Calculated properties

Formula  Space group  Case  Method  Remark  Result
clean TiN(100)  -  reaction Ru(tmm)(CO)3 → Ru(tmm)(CO)2* + CO* (Ru(tmm)(CO)3 = tricarbonyl(trimethylenemethane)ruthenium), 1.16 nm² cell  r2SCAN+rVV10  -  Ru-C distance at the transition state (a bond that the reaction breaks) 2.74 Å; lower bound on the transition state's imaginary frequency 53 cm-1; zero-point correction to the transition-state energy (relative to the separated reactants) -0.06 eV
unsupported 5-cation-layer Hf0.5Zr0.5O2 (-101) slab cleaved from the monoclinic P21/c phase  -  Hf and Zr in alternate planes, bare  r2SCAN+rVV10  not checked against measurements  effective coordination number in cation layer 1 (counted from the face with the higher vacuum level) 5.0; effective coordination number in cation layer 2 (counted from the face with the higher vacuum level) 6.8; effective coordination number in cation layer 3 (counted from the face with the higher vacuum level) 6.6; effective coordination number in cation layer 4 (counted from the face with the higher vacuum level) 6.8; effective coordination number in cation layer 5 (counted from the face with the higher vacuum level) 5.0
bare Rh(111)  -  HfCl4 adsorbed, 0.99 nm² cell  r2SCAN+rVV10  r2SCAN+rVV10's magnetism here may be an artefact  change in the cell's dipole moment on adsorption (positive if its positive end points outward) -0.17 e Å; change in work function on adsorption 0.29 eV; zero-point correction to the adsorption energy 0.01 eV; harmonic entropy of adsorption (250 °C, 1 bar) -176 J/(mol K)
pre-reaction complex of the gas-phase ligand exchange SiCl(CH3)3 + AlCl3 → SiCl2(CH3)2 + Al(CH3)Cl2  -  singlet  r2SCAN-D4//ωB97X-D3(BJ)  not checked against measurements  enthalpy at 298 K relative to the separated reactants -68.5 kJ/mol
cyclo[CH2CH2CH2CH2CH] adsorbed on Si-terminated ZrSi2(021) (axes c < a < b)  -  -  rev-vdW-DF2  -  shortest bond from adsorbate C to surface Si 1.94 Å; shortest bond from adsorbate C to surface Zr 2.87 Å; shortest bond from adsorbate H to surface Zr 2.23 Å; longest C-C bond length within the adsorbate 1.55 Å
gaseous Ir(C2H4)2  -  name: bis(ethylene)iridium  CCSD(T)//ωB97X-D3(BJ)  not checked against measurements; includes a large, rough spin-orbit shift  vertical electron affinity 0.95 eV
a 5-layer stack of WSe2 in AbA BcB CbC BaB AcA stacking  -  sites lettered from the bottom, anions in capitals  rev-vdW-DF2 with spin-orbit coupling  not checked against measurements  conduction band minimum relative to the vacuum above (at 0.56 of the way from Γ to K) -4.183 eV; share of the conduction band minimum on layer 1 from the bottom 13 %; share of the conduction band minimum on layer 2 from the bottom 24 %; share of the conduction band minimum on layer 3 from the bottom 38 %; share of the conduction band minimum on layer 4 from the bottom 20 %; share of the conduction band minimum on layer 5 from the bottom 5 %
step in which adsorbed CH3CH(C)NCHCNC(CH2)CH2 and adsorbed O react to give adsorbed CH3CH(C)NCHCNC(CH)CH2 and adsorbed OH on Ni(111)  -  -  rev-vdW-DF2  this method missed its lab check  activation barrier from the separately adsorbed reactants 1.68 eV
first transition state in the aqueous cleavage of the Si-O bond of SiH(OSiH3)2-OSiH3 (a cluster model of hydrogen silsesquioxane) by acid hydrolysis with H3O⁺  -  3 further explicit waters, etchant at 1 mol/L, associative path; at this point: Si-O forms and H transfer  ωB97M-V/SMD//B3LYP-D4  -  Si-O Wiberg bond order (bond to the leaving group) 0.72; intrinsic atomic orbital charge on the central Si 1.63 e; intrinsic atomic orbital charge on the leaving O -1.00 e; Si-O Wiberg bond order (forming bond) 0.35
gaseous ZrCl(OH)2⁻  -  singlet, anion of: chlorodihydroxozirconium  ωB97M-V//ωB97X-D3(BJ)  -  electronic energy of the triplet relative to the singlet 0.53 eV
bare W(110) versus amorphous Si3N4 with 4.3 NH2 and 4.3 NH per nm²  -  initial uptake of WCl5 after the inhibitor (dimethylamino)trimethylsilane (100 Pa; a layer with a one-molecule gap in each cell wherever it stays), precursor at 10 Pa  transition-state theory on rev-vdW-DF2//r2SCAN+rVV10 (no better than guessing on published processes)  this method missed its lab check on sticking probabilities; first steps on ideal surfaces, not a film's selectivity; one patch of a glass that a learned potential made; the slab has a lower form; this approach missed its lab check on selectivity; uptake on W(110) may be too high  log10 of the uptake rate on W(110) over that on Si3N4 (250 °C) 0.0; log10 of the uptake rate on W(110) over that on Si3N4 (400 °C) 0.0; log10 of the uptake rate on W(110) over that on Si3N4 (550 °C) 0.0
amorphous Ga-Zn oxide (Ga:Zn = 1:5)  -  O atom (neighbours Zn at 1.96 Å (which has 4 O), Zn at 2.01 Å (4 O), Zn at 2.06 Å (4 O), Zn at 2.08 Å (4 O); 2.47 Å from the defect) with the most spin in its sphere at interstitial H (charge 0; as H on metal; nearest metals Zn at 1.7 Å, Zn at 1.8 Å, Zn at 3.0 Å, Zn at 3.2 Å and Zn at 3.3 Å)  LAK on r2SCAN geometries  a learned potential made the glass; this form is never the stable one in HSE06  isotropic ¹⁷O hyperfine coupling -41.0 MHz; principal ¹⁷O hyperfine value (smallest in size) -12.0 MHz; principal ¹⁷O hyperfine value (middle in size) -13.0 MHz; principal ¹⁷O hyperfine value (largest in size) -100 MHz
the gas-phase dissociation LaCl2(NMe2) → LaCl(NMe2) + Cl  -  -  CCSD(T)//ωB97X-D3(BJ)  not checked against measurements  bond dissociation energy at 0 K 5.31 eV
H2O2 on the (101) surface of α-cristobalite SiO2 carrying 4.9 Si–CH3 groups per nm²  -  coverage 0.61 per nm², intact  rev-vdW-DF2//r2SCAN+rVV10  not checked against measurements  adsorption energy (negative if bound) -0.40 eV
SiH4 on hydroxylated m-ZrO2(-111) (2.3 terminal OH, 2.3 bridging OH, 2.3 H2O per nm²)  -  coverage 0.75 per nm², intact  r2SCAN+rVV10  -  net Bader charge on the adsorbate 0.02 e; vacuum level shift on adsorption -0.07 eV
SiMe3Cl adsorbed on Ge(100)-(2×1), with one H on each dimer atom  -  coverage 0.78 per nm², intact  r2SCAN+rVV10  -  shortest nonbonded distance from adsorbate Cl to surface H 2.97 Å; largest change in Si-Cl bond length on adsorption 0.012 Å
a Ge dangling bond (backed by two Ge and one O) near the interface of SiO2 on Ge(001)  -  0.6 Å into the Ge from interface 1, total charge 0, reaction: Ge-H → bare Ge + H in a nearby bond  HISS  one path at one site in one model; not checked against measurements  forward barrier 2.21 eV; reverse barrier 0.68 eV; reaction energy (final less initial state) 1.53 eV
gaseous Mo(CO)4(PF3)⁺  -  doublet, cation of: tetracarbonyl(trifluorophosphine)molybdenum  ωB97X-D3(BJ)  -  Hirshfeld charge on the Mo atom 0.39 e; least positive Hirshfeld charge on one carbonyl ligand 0.08 e; most positive Hirshfeld charge on one carbonyl ligand 0.12 e; Hirshfeld charge on the trifluorophosphine ligand 0.19 e; Hirshfeld spin population on the Mo atom 0.74; lowest Hirshfeld spin population on one carbonyl ligand 0.04
amorphous In-Ga-Zn oxide (In:Ga:Zn = 1:3:2)  -  O atom (bonded to 1 In and 3 Zn at 1.94 to 2.17 Å), defect-free, quenched sample 1  LAK on r2SCAN geometries  such values missed their lab check; a learned potential made the glass  quadrupole coupling C_Q of ¹⁷O 1.40 MHz
ZnGaInO4  P2/m, #10  substitutional W impurity at the Ga site (W_{Ga}), Ga and Zn ordered in rows, charge +3, atom: O with 1 W at 1.79 Å and 2 Zn at 2.11 Å, 1.8 Å from the defect  PBEsol ΔSCF on r2SCAN geometries  such values missed their lab check  core-level O 1s binding-energy shift (relative to the same site in the perfect crystal) 2.28 eV; core-level O 1s binding-energy shift (relative to the mean over O's sites in the perfect crystal) 2.37 eV
cuprite (Cu2O)  -  substitutional Si impurity at the O site (Si_{O})  HSE06  -  distance from the Si atom to its nearest neighbour, Cu (charge +1) 2.18 Å; displacement of the Si atom from the lattice site (charge +1) 1.10 Å; distance from the Si atom to its nearest neighbour, O (charge 0) 1.58 Å; displacement of the Si atom from the lattice site (charge 0) 0.50 Å; distance from the Si atom to its nearest neighbour, Cu (charge -1) 2.19 Å; displacement of the Si atom from the lattice site (charge -1) 0.50 Å
hydroxylated monoclinic HfO2(-111) with 2.3×10¹⁴ cm⁻² terminal and 2.3×10¹⁴ cm⁻² bridging OH groups  -  reaction O-H* + Zr(NMe2)4 → O-Zr(NMe2)3* + HNMe2 (first ligand exchange), 1.31 nm² cell  ωB97M-V//r2SCAN+rVV10  r2SCAN+rVV10 missed its lab check on barriers; includes a rearrangement after desorption  overall barrier (largest rise from any state to a later one, desorption included) 0.11 eV
wurtzite GaN  -  substitutional Pb impurity at the Ga site (Pb_{Ga}), net spin 0 μB at charge +1 and 1 μB at charge 0  DD-r2SCAN  such values missed their lab check  vertical emission energy if radiative (electron capture at charge +1) 0.14 eV; vertical photoionization energy (electron release from charge 0) 1.54 eV; vertical emission energy if radiative (hole capture at charge 0) 2.15 eV; vertical photoionization energy (hole release from charge +1) 3.55 eV
the reaction NH3* + F* → NH2* + HF* on Mo/N-terminated β-Mo2N(001)  -  -  rev-vdW-DF2  this method missed its lab check; the program warned about an electronic state; a lower minimum lies just before the saddle  activation barrier from the separately adsorbed reactants 1.25 eV
polar orthorhombic Hf0.5Zr0.5O2 (space group 29) with a cation-site Ce fraction of 6.25%  -  (111) film at -1% biaxial strain, one quasi-random Hf15Zr15Ce2O64 cell, uniform polarization reversal through the tetragonal structure  HSE06 on r2SCAN+rVV10 geometries  -  calculated band gap (at the transition state) 4.22 eV
structurally rearranged NH2- and NH-functionalized amorphous Si3N4 that has adsorbed 1.7 HCl molecules per square nanometer  -  1.16 nm² cell  r2SCAN+rVV10  a rebuilt layer, which a real surface needn't reach; one patch of a glass that a learned potential made  mean Bader charge before the modification (surface N bonded to 1 H of the added atoms) -2.39 e; mean Bader charge after the modification (surface N bonded to 1 H of the added atoms) -2.04 e; mean length of the intact back bonds to Si before the modification (surface N bonded to 1 H of the added atoms) 1.732 Å; mean length of the intact back bonds to Si after the modification (surface N bonded to 1 H of the added atoms) 1.711 Å
surface reaction Ni(CH3CH(CH3)NC(CH3)NC(CH3)CH3)(ads) → Ni(ads) + CH3CH(CH3)NC(CH3)NC(CH3)CH3(ads) on NiAl(110), Al/Ni-terminated  -  -  r2SCAN+rVV10//rev-vdW-DF2  the same calculation in rev-vdW-DF2 missed its lab check  activation barrier from the adsorbed reactant 0.84 eV
MoSe2 multilayer with 3 layers ordered AbA, CaC, AbA from bottom to top  -  sites lettered from the bottom, anions in capitals  optB86b-vdW  not checked against measurements  spacing between the facing atomic planes of layers 1 and 2 (from the bottom) 3.171 Å; spacing between the facing atomic planes of layers 2 and 3 (from the bottom) 3.171 Å
tantalum at the coincidence-lattice interface between the (0001) face of Ru and the (001) face of TiN  -  one solute atom per 1.01 nm², matched at 16:11 surface cells, rotated by 4.3°, TiN strained by 3.1% and -0.2%  RPBE  not checked against measurements; an idealized interface, with no sites tried inside the TiN  segregation energy from a substitutional site in bulk Ru (negative if bound) (most stable site) -0.64 eV
Ge-Si bond breaking by F⁻(aq) in SiGe modeled as a Ge(SiH3)(OH)2-SiH3 cluster  -  no further explicit waters, etchant at 1 mol/L, associative path  ωB97M-V/C-PCM//B3LYP-D4  this method missed its lab check; with so few waters the separated reactants lie too high, so the etchant seems too reactive  Gibbs energy of the reactant complex relative to the separated reactants (25 °C) -23.0 kJ/mol; Gibbs energy of the first transition state relative to the separated reactants (Ge-F forms, 25 °C) -12.2 kJ/mol; Gibbs energy of the first intermediate relative to the separated reactants (adduct, 25 °C) -31.0 kJ/mol; Gibbs energy of the second transition state relative to the separated reactants (Ge-Si breaks, 25 °C) 38.2 kJ/mol; Gibbs energy of the second intermediate relative to the separated reactants (with the bond broken and a new group on the center, 25 °C) 34.0 kJ/mol; Gibbs energy of the third transition state relative to the separated reactants (H transfer, 25 °C) 51.0 kJ/mol
regular near-interface Si–Si bond in SiO2/Si0.5Ge0.5(001) (Si0.5Ge0.5 pseudomorphic to Si)  -  1.6 Å into the Si0.5Ge0.5 from interface 1, total charge 0, reaction: Si-Si + H2 → Si-H + H-Si  RPBE  one path at one site in one model; the reactants have a lower arrangement; not checked against measurements  forward barrier 1.46 eV; reaction energy (final less initial state) 0.12 eV
substitutional Mg at the Ti site 1.3 Å below the Al-terminated Al3Ti(110) surface  -  -  RPBE on rescaled rev-vdW-DF2 geometries  the same calculation in rev-vdW-DF2 missed its lab check on pure metals  substitution energy (Mg taken from solid Mg, Ti returned to solid Ti) 1.52 eV; segregation energy (from the like site 4.0 Å deep, negative if this site is favored) 0.04 eV